{"formula": "Ti:HfO2 in the antipolar Pbca phase, 37.5 cation% Ti", "case": "0 GPa, Hf20Ti12O64 quasirandom supercell, single configuration", "xc": "LDA", "remark": "not checked against measurements", "theoretical band gap (counting any defect levels) [eV]": 2.50}
{"formula": "amorphous In-Zn oxide (In:Zn = 1:2)", "case": "Zn atom (neighbours O at 1.91, 1.95, 1.99 and 2.02 Å; nearest metal Zn at 2.91 Å; 2.35 Å from the defect) at interstitial H (charge 0; as H on metal; nearest metals Zn at 1.7 Å, In at 2.2 Å, Zn at 2.3 Å, Zn at 2.7 Å and In at 3.2 Å)", "xc": "r2SCAN", "remark": "a learned potential made the glass; the structure isn't a minimum in HSE06; this form is never the stable one in HSE06", "net s spin on the atom (in its PAW sphere) [electrons]": -0.002, "net p spin on the atom (in its PAW sphere) [electrons]": -0.003, "net d spin on the atom (in its PAW sphere) [electrons]": 0.013}
{"formula": "amorphous In-Ga-Zn-O (In:Ga:Zn = 3:1:2)", "case": "O atom (bonded to 3 In and 1 Ga; 2.82 Å from the defect) at an O vacancy holding two H (charge +2; as one H on metal and a hydroxyl; the missing O was bonded to 2 In, 1 Ga and 1 Zn; nearest metals In at 2.0 Å, In at 2.2 Å, Ga at 2.2 Å, Zn at 2.9 Å and Ga at 3.4 Å)", "xc": "LAK on r2SCAN geometries", "remark": "such values missed their lab check; a learned potential made the glass", "quadrupole coupling C_Q of ¹⁷O [MHz]": -2.58}
{"formula": "rearranged form of bare C54-TiSi2(001), after adsorbing 15.3 Cl per nm²", "case": "removal of one surface atom as SiCl4(g), surface unit cell of 1.57 nm²", "xc": "r2SCAN+rVV10", "remark": "not checked against measurements; a rebuilt layer, which a real surface needn't reach; an upper bound", "removal energy (at the easiest site found, with any ligands taken from the surface) [eV]": 0.64}
{"formula": "SiO2(101) (α-cristobalite, single SiOH: 4.9 nm⁻²)", "case": "C atom (bonded to H, 2 C and Mg; one of 8 alike) of intact adsorbed Mg(EtCp)2, at a coverage of 0.61/nm²", "xc": "r2SCAN ΔSCF on r2SCAN+rVV10 geometries", "remark": "its lab check passed, but had no case like this", "core-level C 1s binding energy (from the vacuum level of the adsorbate-free surface, calibrated to one measured line) [eV]": 288.70}
{"formula": "V_C near the 4H-SiC/SiO2 interface, SiO2 on both polar faces", "case": "SiO2 on silicon-face (0001) 4H-SiC, site in the SiC 3.8 Å away from interface 1, with 4 nearest-neighbour Si", "xc": "HSE06", "remark": "one site in one model", "net spin moment (charge state 0) [μB]": 0.00, "shortest distance across the vacancy, Si-Si (charge state 0) [Å]": 2.73}
{"formula": "titanium carbide", "sg": "Fm-3m, no. 225", "case": "decohesion between adjacent (110) planes, interlayer spacing 1.53 Å at the cut, mixed Ti/C termination on both faces", "xc": "RPBE on rescaled r2SCAN geometries", "remark": "not checked against measurements", "relaxed work of separation (both faces together, in the 1×1 cell) [J/m²]": 6.70, "rigid work of separation (both faces together, unrelaxed) [J/m²]": 7.32, "peak traction (in rigid separation, estimated at r2SCAN's peak opening) [GPa]": 48.1}
{"formula": "amorphous Ga2O3", "case": "H atom (neighbours Ga at 1.69 Å (which has 4 O), Ga at 1.93 Å (3 O), Ga at 2.06 Å (3 O); nearest O at 2.42 and 2.46 Å) at an O vacancy holding one H (charge 0; as H on metal; the missing O was bonded to 3 Ga; nearest metals Ga at 1.6 Å, Ga at 1.8 Å, Ga at 2.0 Å, Ga at 3.2 Å and Ga at 3.4 Å)", "xc": "HSE06 on r2SCAN geometries", "remark": "not checked against measurements; a learned potential made the glass; this form is never the stable one in HSE06", "isotropic ¹H hyperfine coupling [MHz]": 136, "principal ¹H hyperfine value (smallest in size) [MHz]": 121, "principal ¹H hyperfine value (middle in size) [MHz]": 124, "principal ¹H hyperfine value (largest in size) [MHz]": 162}
{"formula": "zincblende Al0.67Sc0.33N with 33.3% Ga cation substitution", "case": "0 GPa, Sc16Al16Ga16N48 quasirandom supercell, single configuration", "xc": "r2SCAN+rVV10", "volume per cation site [Å³]": 23.90}
{"formula": "atomic F adsorbed on hydroxylated anatase TiO2(001), with 4.7 terminal OH per nm²", "case": "surface coverage 0.78 /nm²", "xc": "r2SCAN+rVV10", "remark": "the real surface's reconstruction is left out", "net Bader charge on the adsorbate [e]": -0.74, "vacuum level shift on adsorption [eV]": 0.03, "magnitude of the adsorbate's Hirshfeld spin moment [μB]": 0.00}
{"formula": "peroxide O-O dimer (self-trapped holes, defect charge +2) in amorphous In-Zn-O (1:3 In:Zn)", "case": "on atoms within a few Å of an O site at the top of the valence band, originally bonded to Zn at 1.91 Å, Zn at 2.06 Å, Zn at 2.08 Å, In at 2.15 Å, Fermi level at the conduction band minimum, against the perfect film", "xc": "HSE06 (relaxed in HSE06)", "remark": "a learned potential made the glass; not checked against measurements, and a related check on crystals missed; one site in one model", "formation energy (charge +2) [eV]": 2.90}
{"formula": "CoSi", "sg": "P213", "case": "free-standing 1.24 nm thick (110) film, 24 atomic layers, both faces Si-terminated and cut 0.58 Å above the next Co/Si layer, 300 K, current along [1-10]", "xc": "PBEsol on rescaled r2SCAN geometries", "remark": "not checked against measurements; functionals differ widely on its moments", "ballistic conductance per width [G₀/nm]": 4.32, "ballistic conductance per cross-sectional area [×10¹⁵ S/m²]": 0.270, "ratio to the bulk's ballistic conductance per area": 3.55, "ratio to the bulk's conductivity (at the same constant relaxation time)": 2.81, "share of the ballistic conductance in the majority spin channel [%]": 61}
{"formula": "glassy Al2O3", "case": "reaction Al-O + NH3 → Al-NH2 + H-O of one molecule with one Al-O bond, for cleavage of one 1.88 Å bond selected for a low transition-state energy, where the attacked Al has 5 O neighbors and the departing O has 3 Al neighbors, with angles of 94° and 131° to the bond at that O", "xc": "PBE0-D3(BJ) on r2SCAN+rVV10 geometries", "remark": "barely checked against measurements; a learned potential made the glass; other bonds change too; probably about 0.2 eV too low, to judge by coupled cluster on molecules; the search is unsure in glasses with a metal; includes the molecule's move from another atom, where it may react more easily; the attacked bond doesn't fully break", "activation barrier (from the molecule's lowest state beside the bond) [eV]": 1.22}
{"formula": "gaseous MnOF2", "case": "name: difluorooxomanganese", "xc": "ωB97M-V//ωB97X-D3(BJ)", "ground-state spin multiplicity": 4}
{"formula": "ruthenium aluminide", "sg": "Pm-3m, no. 221", "case": "randomly located ruthenium vacancy defects (V_Ru), concentration 12% on the ruthenium sublattice, 6.1 per 100 sites overall, frozen ions, orientationally averaged", "xc": "r2SCAN + Kubo-Greenwood on PBEsol geometries", "remark": "not checked against measurements", "residual resistivity [μΩ cm]": 41.8, "residual resistivity per defect concentration [μΩ cm per % of sites]": 6.8}
{"formula": "the reaction CH2CNC* → CH2C* + CN* on Ir(111)", "xc": "rev-vdW-DF2", "N-C distance in the transition state (breaking bond) [Å]": 1.90, "magnitude of the transition state's imaginary frequency (rigid slab) [cm-1]": 473, "net Bader charge on the adsorbate in the transition state [e]": -0.71, "zero-point correction to the forward barrier [eV]": -0.07}